According to rSCAN, B2 PdAl has a near-Fermi-level density of states (DOS, window half-width ≈ 0.2 eV) of 0.300 states/eV per atom and a mean Fermi speed of 11.02 10⁵ m/s.
At the r²SCAN level, YCu₅ (#216) shows an electrical resistivity at 300 K of 34.4 μΩ-cm.
At the MACE-MPA-0 (machine-learned potential) level, Ba₄Hf₃SnO₁₂ (#123) shows a G_Hill of 92.90 GPa, a VRH Young's modulus of 231.4 GPa, a VRH Poisson's ratio of 0.246, a polycrystalline P-wave velocity of 5.936 km s⁻¹, a polycrystalline transverse sound velocity of 3.447 km s⁻¹ and a Debye temperature from elastic constants of 463.6 K.
According to BEEF-vdW, Zr₂PdSi₂ (#71) has an E_f of -0.90 eV/atom.
At the HSE06 level, TiTaWAl (#99) shows a near-Fermi-level density of states (DOS, window half-width ≈ 0.2 eV) of 0.394 states/eV per atom and a mean Fermi speed of 3.544 10⁵ m/s.
According to r²SCAN, K5AuO2Te (P4/mmm) (remark: without LO-TO splitting) has a highest optical phonon frequency at Γ of 594 1/cm.
At the PBEsol level, Ag₂ScGaSSe₃ (#1) shows a lowest optical phonon frequency at Γ (imaginary shown as negative) of 19.92 1/cm, a relative permittivity ε_r (electronic contribution, averaged over directions) of 8.084 and a directionally averaged long-wavelength refractive index of 2.843.
At the rVV10 level, ZrTiTe4 (P2/m) (+2.4% biaxial strain in the (100) plane, other dimensions held) shows a near-Fermi-level density of states (DOS, window half-width ≈ 0.2 eV) of 0.413 states/eV per atom, a strain energy per atom of 9.549 meV atom⁻¹ and an average in-plane normal stress (+ tensile, − compressive) of 2.090 GPa.
According to SOGGA, Zr2AgAuZn2 (P-6m2) has a lowest optical phonon frequency at Γ (imaginary shown as negative) of 84.67 1/cm.
According to vdW-DF-cx, Ga3AlN3As (Pm) (-1.2% biaxial strain in the (001) plane) has a computed band-gap energy of 0.00 eV.
At the PBEsol level, AlO (#139) shows a computed band-gap energy of 2.61 eV.
At the BEEF-vdW level, HfZr2Se6 (P-31m) shows a computed band-gap energy of 0.52 eV.
At the RPA@r2SCAN level, CdHgO2 (P4/mmm) shows an E_mix (ref. CdO and HgO, both Fm3̄m) of 5.251 meV atom⁻¹.
At the rVV10 level, Al2AsPSe8 (C2) shows a lowest optical phonon frequency at Γ (imaginary shown as negative) of 46.63 1/cm.
According to HISS, BaCdIn3 (I-4m2) (+1% uniaxial strain along [100]) has a near-Fermi-level density of states (DOS, window half-width ≈ 0.2 eV) of 0.260 states/eV per atom, a strain energy per atom of 0.624 meV atom⁻¹ and a σ_uniaxial (tensile > 0) of 0.656 GPa.
According to HSE06+BSE, Mg₃ZnO₄ (#129) (-2.25% biaxial strain in the (001) plane) has a refractive index n at 589 nm with electron-hole interaction of 1.893.
According to MACE-MPA-0 (machine-learned potential), LaAgOSe (P4/nmm) has a G_Hill of 31.50 GPa, a VRH Young's modulus of 81.93 GPa, an elastic constant C11 of 134.5 GPa, an elastic constant C12 of 49.77 GPa, an elastic constant C13 of 46.91 GPa and an elastic constant C33 of 80.28 GPa.
According to r²SCAN, TiZn₂Al (#123) has an E_f of -0.36 eV/atom.
According to r²SCAN, Mo₆PtAg (#200) has a near-Fermi-level density of states (DOS, window half-width ≈ 0.2 eV) of 0.870 states/eV per atom.
According to r²SCAN, Li₂Mg₂TlGaO₆ (#5) (+0.75% biaxial strain in the (001) plane) has an ε(0) of 21.2.
At the HSE06 level, Ba₂ScVO₆ (#225) shows an electron effective mass m* of 0.88 m_e.
At the PBEsol level, Ba₂BiNbO₆ (#12) (+1.6% uniaxial strain along [001], other dimensions held) shows a strain energy per atom of 2.828 meV atom⁻¹ and a σ_uniaxial (tensile > 0) of 3.600 GPa.
At the HSE06 level, Ti₂CuGe (#123) shows an E_f of -0.38 eV/atom.
According to WC, Lu₂ZrO₅ (#15) (remark: doubtful) has a direction-averaged hole mass m_h (harmonic mean) of 2.101 m_e.